First-principles data

Within r2SCAN+rVV10, Au (110) [Fm-3m] on InP (110) [F-43m] (remark: this method failed a lab check: work of separation) is found to have a W_sep of 1.58 J m-2. Within r2SCAN+rVV10, the interface between Re (0001) and CaSnO3 (001) (remark: this method failed a lab check: a work of adhesion's change between two substrates) is found to have a W_sep of 2.46 J m-2, a work of adhesion (limited to the metal's work of cohesion) of 2.46 J m-2 and a Young's contact angle of 103 °.